DFT results

Crystal & Functional & Remark & Smallest bond length between Al of the adsorbate and Zr of the surface [Å] & d_min(Al_ads-Al_surf) [Å] & Smallest bond length between I of the adsorbate and Al of the surface [Å] & Aluminum–carbon bond length in the adsorbate [Å] & Longest C-C bond length in the adsorbate [Å] & Aluminum–iodine bond length in the adsorbate [Å] \\
\hline
AlCpI2 adsorbed on Al-terminated D023-ZrAl3(110) & rev-vdW-DF2 & some starts fell apart, so it may be short-lived & 2.80 & 2.95 & 2.82 & 2.15 & 1.45 & 2.83 \\